- MnGeF6 (P-1): GGA-PBEsol magnetic moment per atom 0.0 μB/atom